First-principles data

Task: estimate the DFT-r2SCAN result for Mn₃Fe₉Rh in P1, #1.
Answer: largest atomic magnetic moment 3.34 Bohr magnetons, magnetization 2.05 T and abs((N_↑ − N_↓)/(N_↑ + N_↓)) at EF 29 %

Q: What does r2SCAN+rVV10 give for the (001) facet of Sc₅Ru in C2/m, #12?
A: The work function Φ is 3.25 eV.

Task: estimate the DFT-r2SCAN result for Nb3GaC in Cmcm.
Answer: enthalpy of formation -0.58 eV per atom

Q: What does DFT-r2SCAN give for Zr₅₄Os₁₇ in Immm, #71?
A: The ρ_calc is 9.22 g/cc, the energy above the convex hull of competing phases is 21 meV atom⁻¹, the atomization energy per atom is 6.55 eV per atom and the Fermi-level density of states is 0.82 per eV per atom.